DFT results

With r2SCAN+rVV10, we obtain for TlNbSe3 (P212121) (temperature: 300) a maximum directional lattice thermal conductivity at room temperature from the Boltzmann transport equation with r2SCAN of 1.49 W/(m·K), an isotopically pure average lattice thermal conductivity at room temperature (r2SCAN, BTE) of 0.75 W/(m·K), a four-phonon scattering rate of heat-carrying phonons normalized to their total rate at room temperature (Boltzmann equation, r2SCAN functional) of 15.0 %, a thermal-conductivity-weighted median phonon mean free path at room temperature from r2SCAN BTE calculations of 3.0 nm, a lattice contribution to the thermal conductivity along a at room temperature (Boltzmann transport, r2SCAN functional) of 0.39 W/(m·K) and a lattice thermal conductivity along the b axis at room temperature (BTE, r2SCAN) of 1.49 W/(m·K).
With r2SCAN+rVV10, we obtain for Os3Ge4As3 (Im-3m) (temperature: 300) a maximum directional lattice thermal conductivity at room temperature from the Boltzmann transport equation with r2SCAN of 13.43 W/(m·K), an isotopically pure average lattice thermal conductivity at room temperature (r2SCAN, BTE) of 15.45 W/(m·K), a four-phonon scattering rate of heat-carrying phonons normalized to their total rate at room temperature (Boltzmann equation, r2SCAN functional) of 2.9 %, a thermal-conductivity-weighted median phonon mean free path at room temperature from r2SCAN BTE calculations of 67.0 nm, a lattice contribution to the thermal conductivity along a at room temperature (Boltzmann transport, r2SCAN functional) of 13.43 W/(m·K) and a lattice thermal conductivity along the b axis at room temperature (BTE, r2SCAN) of 13.43 W/(m·K).
With r2SCAN+rVV10, we obtain for BiScSe3 (R3m) (temperature: 300) a maximum directional lattice thermal conductivity at room temperature from the Boltzmann transport equation with r2SCAN of 4.14 W/(m·K), an isotopically pure average lattice thermal conductivity at room temperature (r2SCAN, BTE) of 3.19 W/(m·K), a four-phonon scattering rate of heat-carrying phonons normalized to their total rate at room temperature (Boltzmann equation, r2SCAN functional) of 5.6 %, a thermal-conductivity-weighted median phonon mean free path at room temperature from r2SCAN BTE calculations of 41.6 nm, a lattice contribution to the thermal conductivity along a at room temperature (Boltzmann transport, r2SCAN functional) of 4.14 W/(m·K) and a lattice thermal conductivity along the b axis at room temperature (BTE, r2SCAN) of 4.14 W/(m·K).
With r2SCAN, we obtain for SnAs3 (Pnnm) (temperature: 300) a maximum directional lattice thermal conductivity at room temperature from the Boltzmann transport equation with r2SCAN of 17.46 W/(m·K), an isotopically pure average lattice thermal conductivity at room temperature (r2SCAN, BTE) of 7.52 W/(m·K), a four-phonon scattering rate of heat-carrying phonons normalized to their total rate at room temperature (Boltzmann equation, r2SCAN functional) of 9.0 %, a thermal-conductivity-weighted median phonon mean free path at room temperature from r2SCAN BTE calculations of 45.0 nm, a lattice contribution to the thermal conductivity along a at room temperature (Boltzmann transport, r2SCAN functional) of 1.64 W/(m·K) and a lattice thermal conductivity along the b axis at room temperature (BTE, r2SCAN) of 3.02 W/(m·K).
Calculations on Cs2CdSnSe4 (C2/c) (temperature: 300) with r2SCAN+rVV10 yield a maximum directional lattice thermal conductivity at room temperature from the Boltzmann transport equation with r2SCAN of 0.31 W/(m·K), an isotopically pure average lattice thermal conductivity at room temperature (r2SCAN, BTE) of 0.29 W/(m·K), a four-phonon scattering rate of heat-carrying phonons normalized to their total rate at room temperature (Boltzmann equation, r2SCAN functional) of 26.0 %, a thermal-conductivity-weighted median phonon mean free path at room temperature from r2SCAN BTE calculations of 12.2 nm, a lattice contribution to the thermal conductivity along a at room temperature (Boltzmann transport, r2SCAN functional) of 0.31 W/(m·K) and a lattice thermal conductivity along the b axis at room temperature (BTE, r2SCAN) of 0.31 W/(m·K).
Calculations on CuAu-ordered GaAlN2 (temperature: 300) with r2SCAN yield a maximum directional lattice thermal conductivity at room temperature from the Boltzmann transport equation with r2SCAN of 158.48 W/(m·K), an isotopically pure average lattice thermal conductivity at room temperature (r2SCAN, BTE) of 154.78 W/(m·K), a four-phonon scattering rate of heat-carrying phonons normalized to their total rate at room temperature (Boltzmann equation, r2SCAN functional) of 2.1 %, a thermal-conductivity-weighted median phonon mean free path at room temperature from r2SCAN BTE calculations of 326.0 nm, a lattice contribution to the thermal conductivity along a at room temperature (Boltzmann transport, r2SCAN functional) of 158.48 W/(m·K) and a lattice thermal conductivity along the b axis at room temperature (BTE, r2SCAN) of 158.48 W/(m·K).
With r2SCAN, we obtain for LuYO2(O2) (Cm) a maximum directional lattice thermal conductivity at room temperature from the Boltzmann transport equation with r2SCAN of 17.87 W/(m·K).
Calculations on Be2PoTe (R3m) (temperature: 300) with r2SCAN+rVV10 yield a maximum directional lattice thermal conductivity at room temperature from the Boltzmann transport equation with r2SCAN of 48.94 W/(m·K), an isotopically pure average lattice thermal conductivity at room temperature (r2SCAN, BTE) of 54.04 W/(m·K), a four-phonon scattering rate of heat-carrying phonons normalized to their total rate at room temperature (Boltzmann equation, r2SCAN functional) of 9.6 %, a thermal-conductivity-weighted median phonon mean free path at room temperature from r2SCAN BTE calculations of 138.5 nm, a lattice contribution to the thermal conductivity along a at room temperature (Boltzmann transport, r2SCAN functional) of 48.94 W/(m·K) and a lattice thermal conductivity along the b axis at room temperature (BTE, r2SCAN) of 48.94 W/(m·K).
Calculations on AgHg2AlTe4 (I-42m) (temperature: 300) with r2SCAN+rVV10 yield a maximum directional lattice thermal conductivity at room temperature from the Boltzmann transport equation with r2SCAN of 0.62 W/(m·K), an isotopically pure average lattice thermal conductivity at room temperature (r2SCAN, BTE) of 0.56 W/(m·K), a four-phonon scattering rate of heat-carrying phonons normalized to their total rate at room temperature (Boltzmann equation, r2SCAN functional) of 39.1 %, a thermal-conductivity-weighted median phonon mean free path at room temperature from r2SCAN BTE calculations of 15.7 nm, a lattice contribution to the thermal conductivity along a at room temperature (Boltzmann transport, r2SCAN functional) of 0.62 W/(m·K) and a lattice thermal conductivity along the b axis at room temperature (BTE, r2SCAN) of 0.62 W/(m·K).
Calculations on MgNiO3 (R-3) (temperature: 300) with r2SCAN yield a maximum directional lattice thermal conductivity at room temperature from the Boltzmann transport equation with r2SCAN of 27.36 W/(m·K), an isotopically pure average lattice thermal conductivity at room temperature (r2SCAN, BTE) of 25.11 W/(m·K), a four-phonon scattering rate of heat-carrying phonons normalized to their total rate at room temperature (Boltzmann equation, r2SCAN functional) of 3.3 %, a thermal-conductivity-weighted median phonon mean free path at room temperature from r2SCAN BTE calculations of 60.3 nm, a lattice contribution to the thermal conductivity along a at room temperature (Boltzmann transport, r2SCAN functional) of 27.36 W/(m·K) and a lattice thermal conductivity along the b axis at room temperature (BTE, r2SCAN) of 27.36 W/(m·K).
Calculations on TiGe7O16 (Cmmm) (temperature: 300) with r2SCAN yield a maximum directional lattice thermal conductivity at room temperature from the Boltzmann transport equation with r2SCAN of 31.04 W/(m·K), an isotopically pure average lattice thermal conductivity at room temperature (r2SCAN, BTE) of 28.24 W/(m·K), a four-phonon scattering rate of heat-carrying phonons normalized to their total rate at room temperature (Boltzmann equation, r2SCAN functional) of 4.0 %, a thermal-conductivity-weighted median phonon mean free path at room temperature from r2SCAN BTE calculations of 77.3 nm, a lattice contribution to the thermal conductivity along a at room temperature (Boltzmann transport, r2SCAN functional) of 25.27 W/(m·K) and a lattice thermal conductivity along the b axis at room temperature (BTE, r2SCAN) of 25.69 W/(m·K).
With r2SCAN, we obtain for KLa2Ga3Ge5As4O2 (Pm) a maximum directional lattice thermal conductivity at room temperature from the Boltzmann transport equation with r2SCAN of 8.22 W/(m·K).
With r2SCAN+rVV10, we obtain for In7As5S3 (Cm) a maximum directional lattice thermal conductivity at room temperature from the Boltzmann transport equation with r2SCAN of 5.47 W/(m·K) and a κ_L/κ_L,bulk for 50 nm grains at room temperature (r2SCAN+vdW) of 40 %.
Calculations on Hg2SiTe4 (I-4) (temperature: 300) with r2SCAN+rVV10 yield a maximum directional lattice thermal conductivity at room temperature from the Boltzmann transport equation with r2SCAN of 1.32 W/(m·K), an isotopically pure average lattice thermal conductivity at room temperature (r2SCAN, BTE) of 1.17 W/(m·K), a four-phonon scattering rate of heat-carrying phonons normalized to their total rate at room temperature (Boltzmann equation, r2SCAN functional) of 16.7 %, a thermal-conductivity-weighted median phonon mean free path at room temperature from r2SCAN BTE calculations of 87.9 nm, a lattice contribution to the thermal conductivity along a at room temperature (Boltzmann transport, r2SCAN functional) of 1.32 W/(m·K) and a lattice thermal conductivity along the b axis at room temperature (BTE, r2SCAN) of 1.32 W/(m·K).
Calculations on MgAlIrS4 (Imma) (temperature: 300) with r2SCAN yield a maximum directional lattice thermal conductivity at room temperature from the Boltzmann transport equation with r2SCAN of 23.27 W/(m·K), an isotopically pure average lattice thermal conductivity at room temperature (r2SCAN, BTE) of 18.37 W/(m·K), a four-phonon scattering rate of heat-carrying phonons normalized to their total rate at room temperature (Boltzmann equation, r2SCAN functional) of 3.0 %, a thermal-conductivity-weighted median phonon mean free path at room temperature from r2SCAN BTE calculations of 145.6 nm, a lattice contribution to the thermal conductivity along a at room temperature (Boltzmann transport, r2SCAN functional) of 23.27 W/(m·K) and a lattice thermal conductivity along the b axis at room temperature (BTE, r2SCAN) of 14.99 W/(m·K).
With r2SCAN, we obtain for Mg5ZnSb4 (Pm) a maximum directional lattice thermal conductivity at room temperature from the Boltzmann transport equation with r2SCAN of 1.23 W/(m·K).